First-principles data

formula; case; theory; remark; result
amorphous Hf–O (33.3 at.% Hf and 66.7 at.% O); Ir atom occupying a Hf site (IrHf), mean value for the sites sampled; HSE; "this method failed its lab check; a learned potential made the glass"; "transition level above valence band (+1/0) 1.74 eV; transition level below conduction band (+1/0) 3.88 eV; transition level above valence band (0/-1) 2.47 eV; transition level below conduction band (0/-1) 3.14 eV; transition level above valence band (-1/-2) 3.78 eV; transition level below conduction band (-1/-2) 1.84 eV"
amorphous TiO2; interstitial Cl, mean over sites; r²SCAN; "the same calculation in HSE06 failed its lab check; a learned potential made the glass"; "transition level above valence band (+1/0) 1.61 eV; transition level above valence band (0/-1) 0.65 eV; transition level above valence band (+1/-1) 1.13 eV"
amorphous Si–N–O (40 at.% Si, 40 at.% N and 20 at.% O); Cu atom occupying a Si site (CuSi), mean value for the sites sampled; r²SCAN; "the same calculation in HSE06 failed its lab check in oxides; a learned potential made the glass"; "transition level above valence band (0/-1) 0.43 eV; transition level above valence band (-1/-2) 1.76 eV"
amorphous Zr–Al–O (18.2 at.% Zr, 18.2 at.% Al and 63.6 at.% O); Ce atom occupying a Zr site (CeZr), mean value for the sites sampled; r²SCAN; "the same calculation in HSE06 failed its lab check; a learned potential made the glass"; "transition level above valence band (+1/0) 0.07 eV; transition level above valence band (0/-1) 2.55 eV"
amorphous Y2O3; H on O's site, mean over sites; r²SCAN; "the same calculation in HSE06 failed its lab check; a learned potential made the glass"; "transition level above valence band (+1/0) 3.73 eV; transition level above valence band (0/-1) 3.86 eV"
amorphous Ta–O (28.6 at.% Ta and 71.4 at.% O); I atom occupying an O site (IO), mean value for the sites sampled; HSE; "this method failed its lab check; a learned potential made the glass"; "transition level above valence band (+1/0) 4.30 eV; transition level below conduction band (+1/0) 0.59 eV; transition level above valence band (0/-1) 4.29 eV; transition level below conduction band (0/-1) 0.59 eV"
amorphous Al–O (40 at.% Al and 60 at.% O); F atom occupying an O site (FO), mean value for the sites sampled; HSE; "this method failed its lab check; a learned potential made the glass; the carrier often lies away from the defect"; "transition level above valence band (0/-1) 4.40 eV; transition level below conduction band (0/-1) 1.07 eV; transition level above valence band (+1/-1) 4.90 eV; transition level below conduction band (+1/-1) 0.56 eV"
amorphous Al–Hf–O (25 at.% Al, 12.5 at.% Hf and 62.5 at.% O); interstitial Ag (Agᵢ), mean value for the sites sampled; HSE; "this method failed its lab check; a learned potential made the glass"; "transition level above valence band (+3/+2) 0.49 eV; transition level below conduction band (+3/+2) 5.24 eV; transition level above valence band (+2/+1) 0.94 eV; transition level below conduction band (+2/+1) 4.79 eV; transition level above valence band (+1/0) 4.79 eV; transition level below conduction band (+1/0) 0.94 eV"
amorphous Si–O (33.3 at.% Si and 66.7 at.% O); Y atom occupying a Si site (YSi), mean value for the sites sampled; HSE; "this method failed its lab check; a learned potential made the glass; HSE06 spreads holes too much in silica"; "transition level above valence band (0/-1) 2.47 eV; transition level below conduction band (0/-1) 5.02 eV"
amorphous InGaZnO4; Se on Ga's site, mean over sites; HSE; "this method failed its lab check; a learned potential made the glass; often metastable"; "transition level above valence band (+1/0) 3.38 eV; transition level below conduction band (+1/0) -0.69 eV"
amorphous La2Si2O7; Cl on O's site, mean over sites; HSE; "this method failed its lab check; a learned potential made the glass; the carrier often lies away from the defect"; "transition level above valence band (+1/0) 4.99 eV; transition level below conduction band (+1/0) 0.84 eV; transition level above valence band (0/-1) 4.03 eV; transition level below conduction band (0/-1) 1.80 eV; transition level above valence band (+1/-1) 4.51 eV; transition level below conduction band (+1/-1) 1.32 eV"
amorphous Zr–O (33.3 at.% Zr and 66.7 at.% O); Tl atom occupying a Zr site (TlZr), mean value for the sites sampled; r²SCAN; "the same calculation in HSE06 failed its lab check; a learned potential made the glass"; "transition level above valence band (0/-1) 0.46 eV; transition level above valence band (-1/-2) 2.83 eV; transition level above valence band (-2/-3) 1.98 eV; transition level above valence band (-1/-3) 2.40 eV"
amorphous Al–Si–O (25 at.% Al, 12.5 at.% Si and 62.5 at.% O); As atom occupying an Al site (AsAl), mean value for the sites sampled; HSE; "this method failed its lab check; a learned potential made the glass; HSE06 spreads holes too much in silica"; "transition level above valence band (+2/0) 2.01 eV; transition level below conduction band (+2/0) 3.73 eV"
amorphous Sr–Ti–O (20 at.% Sr, 20 at.% Ti and 60 at.% O); Ba atom occupying a Sr site (BaSr), mean value for the sites sampled; HSE; "this method failed its lab check; a learned potential made the glass"; "transition level above valence band (+1/0) 0.75 eV; transition level below conduction band (+1/0) 4.06 eV"
amorphous SnO2; P on Sn's site, mean over sites; r²SCAN; "the same calculation in HSE06 failed its lab check; a learned potential made the glass; only 1 of 6 sites gave a value"; "transition level above valence band (+1/0) 1.79 eV; transition level above valence band (0/-1) 1.75 eV"
amorphous La–Al–O (20 at.% La, 20 at.% Al and 60 at.% O); interstitial Cu (Cuᵢ), mean value for the sites sampled; HSE; "this method failed its lab check; a learned potential made the glass"; "transition level above valence band (0/-1) 3.79 eV; transition level below conduction band (0/-1) 1.48 eV; transition level above valence band (+1/-1) 4.04 eV; transition level below conduction band (+1/-1) 1.23 eV"
amorphous Sc2O3; interstitial C, mean over sites; HSE; "this method failed its lab check; a learned potential made the glass"; "transition level above valence band (0/-1) 3.46 eV; transition level below conduction band (0/-1) 2.02 eV; transition level above valence band (-1/-2) 3.74 eV; transition level below conduction band (-1/-2) 1.74 eV; transition level above valence band (-2/-3) 4.50 eV; transition level below conduction band (-2/-3) 0.98 eV"
amorphous Hf–Si–O (16.7 at.% Hf, 16.7 at.% Si and 66.7 at.% O); F atom occupying an O site (FO), mean value for the sites sampled; HSE; "this method failed its lab check; a learned potential made the glass"; "transition level above valence band (+1/0) 5.07 eV; transition level below conduction band (+1/0) 0.87 eV; transition level above valence band (0/-1) 4.55 eV; transition level below conduction band (0/-1) 1.39 eV; transition level above valence band (+1/-1) 4.81 eV; transition level below conduction band (+1/-1) 1.13 eV"
amorphous Hf–Si–N–O (18.2 at.% Hf, 18.2 at.% Si, 18.2 at.% N and 45.5 at.% O); Os atom occupying a Hf site (OsHf), mean value for the sites sampled; HSE; "this method failed its lab check in oxides; a learned potential made the glass"; "transition level above valence band (-1/-2) 3.06 eV; transition level below conduction band (-1/-2) 1.32 eV; transition level above valence band (+2/0) 1.50 eV; transition level below conduction band (+2/0) 2.88 eV; transition level above valence band (0/-2) 2.78 eV; transition level below conduction band (0/-2) 1.60 eV"
amorphous Ga–O (40 at.% Ga and 60 at.% O); interstitial K (Kᵢ), mean value for the sites sampled; r²SCAN; "the same calculation in HSE06 failed its lab check; a learned potential made the glass; only 1 of 6 sites gave a value"; transition level above valence band (+1/0) 3.16 eV
amorphous W–O (25 at.% W and 75 at.% O); interstitial F (Fᵢ), mean value for the sites sampled; HSE; "this method failed its lab check; a learned potential made the glass"; "transition level above valence band (0/-1) 0.99 eV; transition level below conduction band (0/-1) 2.78 eV"
amorphous Ge–O (33.3 at.% Ge and 66.7 at.% O); Ga atom occupying a Ge site (GaGe), mean value for the sites sampled; HSE; "this method failed its lab check; a learned potential made the glass"; "transition level above valence band (0/-1) 1.65 eV; transition level below conduction band (0/-1) 3.58 eV"
amorphous La2Hf2O7; Nb on Hf's site, mean over sites; r²SCAN; "the same calculation in HSE06 failed its lab check; a learned potential made the glass"; "transition level above valence band (+1/0) 3.21 eV; transition level above valence band (0/-1) 3.72 eV"
amorphous La–O (40 at.% La and 60 at.% O); interstitial Al (Alᵢ), mean value for the sites sampled; HSE; "this method failed its lab check; a learned potential made the glass; the carrier often lies away from the defect"; "transition level above valence band (+3/+2) 3.91 eV; transition level below conduction band (+3/+2) 0.82 eV; transition level above valence band (+2/+1) 3.94 eV; transition level below conduction band (+2/+1) 0.78 eV"
amorphous Al–N (50 at.% Al and 50 at.% N); Sn atom occupying an Al site (SnAl), mean value for the sites sampled; HSE; "this method failed its lab check in oxides; a learned potential made the glass"; "transition level above valence band (+1/0) 2.31 eV; transition level below conduction band (+1/0) 1.21 eV; transition level above valence band (0/-1) 1.94 eV; transition level below conduction band (0/-1) 1.58 eV; transition level above valence band (+1/-1) 2.12 eV; transition level below conduction band (+1/-1) 1.39 eV"
amorphous N-Si (42.9 at.% Si, balance N); N self-interstitial (Nᵢ), mean value for the sites sampled; HSE; "this method failed its lab check in oxides; a learned potential made the glass"; "transition level above valence band (-2/-3) 2.27 eV; transition level below conduction band (-2/-3) 1.94 eV; transition level above valence band (+1/-1) 1.06 eV; transition level below conduction band (+1/-1) 3.15 eV; transition level above valence band (-1/-3) 2.56 eV; transition level below conduction band (-1/-3) 1.65 eV"
amorphous Si–N–O (36.4 at.% Si, 18.2 at.% N and 45.5 at.% O); Te atom occupying a Si site (TeSi), mean value for the sites sampled; HSE; "this method failed its lab check in oxides; a learned potential made the glass; HSE06 spreads holes too much in silica"; "transition level above valence band (0/-1) 3.81 eV; transition level below conduction band (0/-1) 1.64 eV"
amorphous Zr–Si–O (16.7 at.% Zr, 16.7 at.% Si and 66.7 at.% O); Nb atom occupying a Zr site (NbZr), mean value for the sites sampled; HSE; "this method failed its lab check; a learned potential made the glass"; "transition level above valence band (+1/0) 3.68 eV; transition level below conduction band (+1/0) 1.88 eV; transition level above valence band (0/-1) 4.63 eV; transition level below conduction band (0/-1) 0.94 eV"